Calculated properties

When a vacuum-separated HfO2 (001) slab containing 2 cation planes and constructed from the non-centrosymmetric orthorhombic structure (space group Pca2_1) (polar c axis, OH⁻ groups added to the positive face and H⁺ ions to the negative face, 1 of each per 26 Å² surface cell) is calculated with HSE06 on r2SCAN+rVV10 geometries (remark: this method missed its lab check; sensitive to the arrangement of H; the k-mesh can miss a band edge), the bulk-referenced ionization potential of the positively polarized surface is 7.77 eV and the ionisation energy from the bulk band edge (polarisation's negative face) is 7.47 eV.
When a free-standing cubic (P-43m) ZrO2(111) slab with 5 cation layers (at +3% biaxial strain, bare, held to its symmetry) is calculated with one-shot HSE06 on r2SCAN+rVV10 orbitals and geometries (remark: this method missed its lab check; keeps its phase only while its symmetry is held; the k-mesh can miss a band edge), the bulk-referenced ionization potential of the positively polarized surface is 8.08 eV and the ionisation energy from the bulk band edge (polarisation's negative face) is 8.00 eV.
We ran HSE06 on r2SCAN+rVV10 geometries on a free-standing Hf0.5Zr0.5O2 slab (parent phase: monoclinic P21/c, orientation: (011), cation layers: 8) (alternating Hf/Zr planes, optimized in-plane lattice constants, areas from the as-cut cell, no adsorbates) (remark: this method missed its lab check; the k-mesh can miss a band edge) and found that its bulk-referenced ionization potential (average of the two surfaces) is 7.08 eV.